DFT results

1. Ba₂Pd₆Bi [C2/m, no. 12]: r²SCAN ħω_p 3.44 eV, RMS Fermi velocity 4.14 ×10⁵ m/s, figure of merit ρ0λ 19.0 ×10⁻¹⁶ Ω m², min. plasma freq. 2.83 eV, highest plasma frequency ωp in any direction 4.40 eV, resistivity–mean free path product along the best axis 12.3 ×10⁻¹⁶ Ω m²
2. MnRh [Cmmm, no. 65]: r²SCAN ħω_p 3.99 eV, RMS Fermi velocity 3.43 ×10⁵ m/s, figure of merit ρ0λ 12.6 ×10⁻¹⁶ Ω m², min. plasma freq. 2.98 eV, highest plasma frequency ωp in any direction 4.49 eV, resistivity–mean free path product along the best axis 9.78 ×10⁻¹⁶ Ω m²